Simulation summary

hybrid DFT (HSE06) run on tetragonal Sr2GaO4 in I4/mmm finished: computed electronic band gap = 0.0 eV
HISS run on tetragonal Cu2ZnBr4 in P-42m finished: computed electronic band gap = 3.5 eV
DD-RSH-CAM run on Ce2N2Se in P-3m1 finished: computed electronic band gap = 2.2 eV
HISS run on tetragonal Mg6NiPtPd4 in I4/mmm finished: computed electronic band gap = 0.0 eV
hybrid DFT (HSE06) run on ZnHg5S2Te4 in P3m1 finished: computed electronic band gap = 0.0 eV
hybrid DFT (HSE06) run on In2AlBN4 in I-4, +2% uniaxial strain along [110] finished: computed electronic band gap = 2.5 eV
DD-r2SCANH run on tetragonal MgCdZn2S4 in P-42m, (001) biaxial strain, ε = -1% finished: computed electronic band gap = 3.8 eV
DFT-LDA run on trigonal ZnAl2SnO6 in P-3m1, (0001) biaxial strain, ε = +2.4% finished: computed electronic band gap = 0.0 eV